First-principles data

r²SCAN+rVV10 run on a shorted capacitor of polar (Pca21) HfO2 (001) between Ti-ended TiN(111) electrodes, 8 cation planes thick, rock-salt TiN strained to fit the film, abrupt single-domain model, polarization counted from cubic fluorite, with 1/2 O removed and 1/2 N added for each outermost cation at its top interface, polarized away from the top interface, at the interface that the polarization points away from (remark: not checked against measurements) finished: greatest height of the film's O beyond its outermost cations = 1.63 Å
r²SCAN+rVV10 run on MFM capacitor at V = 0 (film: Pca21 Hf₀.₅Zr₀.₅O₂ (001), both electrodes: TiN (111) with N termination), 8 cation planes thick, ordered alloy, rock-salt TiN strained to fit the film, abrupt single-domain model, polarization counted from cubic fluorite, with 1/2 O added and 1/2 H added for each outermost cation at its top interface, polarized away from the top interface, at the interface that the polarization points away from (remark: not checked against measurements; an electrode reconstructed; the film reconstructed here) finished: greatest height of the film's O beyond its outermost cations = 1.42 Å
r²SCAN+rVV10 run on FE Hf₀.₅Zr₀.₅O₂(111) (Pca2_1) between (111)-oriented platinum plates with no voltage across them, 6 cation planes thick, ordered alloy, fcc Pt strained to fit the film, abrupt single-domain model, polarization counted from cubic fluorite, with 1/2 O removed and 1/2 N added for each outermost cation at its top interface, polarized away from the top interface, at the interface that the polarization points away from (remark: not checked against measurements) finished: greatest height of the film's O beyond its outermost cations = 0.52 Å